Computed values

r²SCAN predicts that a single Zn impurity in OSG (SiCOH) with a CH3/Si ratio of 1 (net charge 0, mean of the cells) (remark: the glass is a bond-switching model) has a Bader charge of Zn (at the transition state of migration) of 0.28 e, a net spin moment (at the transition state of migration) of 0 μB, a distance from Zn to its nearest atom (at the transition state of migration) of 2.21 Å and a strain energy of the glass (at the transition state of migration) of 1.47 eV.